{"formula": "AgCuAl2O4", "sg": "P-6m2", "xc": "r2SCAN meta-GGA", "formation enthalpy [eV per atom]": -2.3}
{"formula": "SnSi11", "sg": "P-4m2", "xc": "r2SCAN meta-GGA", "formation enthalpy [eV per atom]": 0.1}
{"formula": "Ta2NbMoS8", "sg": "Pmm2", "xc": "DFT-LDA", "remark": "doubtful: it includes the strain energy of another functional's geometry", "formation enthalpy [eV per atom]": -1.2}
{"formula": "Ta2MoZn", "sg": "#123", "xc": "SG4", "formation enthalpy [eV per atom]": -0.1}
{"formula": "RuOF", "sg": "#156", "xc": "r2SCAN+rVV10", "formation enthalpy [eV per atom]": -1.2}
{"formula": "Ag2NiAl3", "sg": "#123", "xc": "HSE06 hybrid DFT", "formation enthalpy [eV per atom]": -0.2}
{"formula": "BaLaAuS2Se", "sg": "#63", "xc": "DFT (PBEsol)", "formation enthalpy [eV per atom]": -1.6}
{"formula": "Nb2CoNi3Si4", "sg": "#21", "xc": "rMS-RPBEl", "formation enthalpy [eV per atom]": -0.6}
{"formula": "In3As2Sb", "sg": "#157", "xc": "DFT (PBEsol)", "formation enthalpy [eV per atom]": -0.1}
{"formula": "HfSe", "sg": "P-6m2", "xc": "RPA@r2SCAN", "formation enthalpy [eV per atom]": -1.3}
{"formula": "ZnTaN2", "sg": "#141", "xc": "TM", "formation enthalpy [eV per atom]": -0.5}
{"formula": "H6S2IBr", "sg": "#160", "xc": "r2SCAN-L", "remark": "doubtful: it includes the strain energy of another functional's geometry", "formation enthalpy [eV per atom]": -0.3}